DFT results

According to PBE, an atomically thin sheet of WSeTe (+4.5% in-plane biaxial strain) (remark: doubtful) has an ionization energy of 4.57 eV.